First-principles data

compound & space group & case & theory & remark & result \\
\hline
O vacancy with added N near the amorphous Al$_2$O$_3$/amorphous InGa$_3$Zn$_2$O$_8$ interface & - & 1.1 Å into the a-InGa$_3$Zn$_2$O$_8$ from interface 1 & r²SCAN & one site in one model; a lower structure may be missing; includes a wider rearrangement of the stack; not checked against measurements & binding energy E$_b$ referenced to an isolated N atom, positive for a bound state, with the defect charge unchanged at +2 2.35 eV; dissociation energy for release of a free N atom, E$_F$ at midgap of a-InGa$_3$Zn$_2$O$_8$ 2.58 eV \\
CO$_2$(ads) on CO-precovered Ir(111) with a CO areal density of 5.8 × 10^14 cm⁻² & - & slab cell with a surface area of 1.03 nm² & rev-vdW-DF2 & - & Bader net charge Q$_{ads}$ -0.01 e; adsorption-induced work function shift Δφ -0.01 eV; harmonic ν$_{max}$ of the adsorbate 2345 1/cm \\
AlN & - & substitutional Ni impurity at the Al site, total magnetic moment 2 μB for q = +1 and 3 μB for q = 0 & r²SCAN & from an extrapolated curve; such barriers missed their lab check, and real ones can be far lower & Marcus hole-capture barrier, q = 0 0.07 eV \\
tetragonal HfO$_2$ & - & substitutional Si impurity at the O site, optimal growth conditions for doping, Si at 0 eV and O at -4.77 eV on a chemical-potential scale where the pure elements are 0 & r²SCAN with HSE06 band edges & not checked against measurements & formation energy in the +5 charge state with the Fermi level at the valence band maximum -16.09 eV; formation energy in the +4 charge state with the Fermi level at the valence band maximum -12.32 eV; formation energy in the +2 charge state with the Fermi level at the valence band maximum -2.54 eV; formation energy in the +1 charge state with the Fermi level at the valence band maximum 2.16 eV; formation energy in the -1 charge state with the Fermi level at the valence band maximum 11.08 eV \\
monoclinic ZrO$_2$(-111), hydroxylated (4.5 bridging OH per nm²) & - & MoCl5 adsorbed on a full inhibitor layer of butanethiol (bound by BuSH + OH* → C4H9S* + H2O; 3.0 per nm²), less one molecule per cell,, 1.33 nm² supercell, gas pressure 10 Pa & transition-state theory on optB88-vdW//r²SCAN+rVV10 & not checked against measurements; with estimated vibrations & log10 of the fractional coverage of physisorbed or chemisorbed intact molecules in equilibrium with the gas at 400 °C, not counting reactions 0.0 \\
otherwise H-covered Ge(110) & - & band of the antisymmetric P-H stretch of PH2 bonded to Ge (one mode per cell) at the reacting site after the step PH3(g) → PH2* + H* (at two bonded surface atoms (bare Ge and bare Ge)), 1.4 nm² cell & PBEsol & the product may have lower forms & band position (harmonic approximation) 2272 1/cm \\
hydroxylated α-cristobalite SiO$_2$(101) (single silanols, 4.9 OH/nm²) & - & band of the rock of CH3 bonded to N (the 4th highest in wavenumber of 5 such; 4 modes per cell) at the reacting site after the step O-H* + SiMe2(NMe2)2 → O-SiMe(NMe2)2* + CH4, 1.6 nm² per periodic cell & PBEsol & not checked against measurements; the product may have lower forms; rough, from few k-points & sum of the two in-plane components of the infrared intensity per cell 12 km/mol \\
Cu$_2$O(100) with 5.6×10¹⁴ cm⁻² bridging OH (copper native oxide model) & - & tetrakis(dimethylamido)zirconium adsorbed, in-plane cell area 1.43 nm² & transition-state theory on optB88-vdW//r²SCAN+rVV10 & not checked against measurements; includes a rearrangement of the surface & Arrhenius E$_a$ for molecular desorption at 250 °C 1.42 eV; common logarithm of k$_{des}$ in s⁻¹ for the molecularly adsorbed species leaving intact at 150 °C 6.2; common logarithm of k$_{des}$ in s⁻¹ for the molecularly adsorbed species leaving intact at 250 °C 9.4; common logarithm of k$_{des}$ in s⁻¹ for the molecularly adsorbed species leaving intact at 350 °C 11.6 \\
La3HfSb5 & P63/mcm & r2SCAN structure & HSE06 + Boltzmann transport with a constant mean free path & the same calculation in r2SCAN missed its lab check; without dispersion, so weakly bound layers or chains may lie too far apart; may not be converged; so anisotropic that a polycrystal's value can lie far from the mean & weak-field ordinary Hall coefficient at 295 K with the magnetic field along the a axis 13.7 ×10⁻¹⁰ m³/C; low-field ordinary Hall coeff. (295 K, B ∥ c, n-type negative) 8.99 ×10⁻¹⁰ m³/C; ordinary ⟨R$_H$⟩ (295 K, B → 0, orientation average) 12.1 ×10⁻¹⁰ m³/C \\
clean NiSi(010) slab (Miller indices referred to the Pnma cell with b shortest) & - & surface Si atom (bonded to 4 Ni and Si, and to F and Mo of the adsorbate; 0.1 Å above the adsorbate-free surface's top heavy atom) beside reacted MoF6 (split into F4Mo (on Ni and Si) and 2 × F (on Si)), adsorbate coverage of 0.89 per nm² & r²SCAN+rVV10 & the thin slab distorts; the surface is metastable, as it has a lower form; other products may be lower & distance from Si to its nearest bonded Ni neighbour 2.30 Å; largest bond length d(Si–Ni) 2.42 Å; r(Si-Si) 2.60 Å; Si–F bond length to the adsorbate 1.73 Å; Si–Mo bond length to the adsorbate 2.51 Å \\
Ru (0001), bare & - & reaction [C6H15O3Si]* + HfCp(NMe2)3 → NMe2* + [C6H15O3Si]Hf(C5H5)(NMe2)2* (HfCp(NMe2)3 = (cyclopentadienyl)tris(dimethylamido)hafnium) at a full inhibitor layer of trimethoxy(propyl)silane (bound by Si(nPr)(OMe)3 → SiC6H15O3* + ½ H2; 1.9 per nm²), in-plane cell area 1.57 nm² & rev-vdW-DF2//r²SCAN+rVV10 & not checked against measurements & reaction energy to the adsorbed products, relative to the separated reactants 0.75 eV \\
amorphous Si3N4 with 4.3 NH2 and 4.3 NH per nm² & - & bis(cyclopentadienyl)ruthenium adsorbed on a full inhibitor layer of acetic acid (bound by AcOH + NH2* → C2H3O2* + NH3; 4.3 per nm²), 1.16 nm² cell & HSE06-D3(BJ)//r²SCAN+rVV10 & not checked against measurements; one patch of a glass that a learned potential made; the slab has a lower form & energy of molecular adsorption, with negative values meaning bound -0.81 eV \\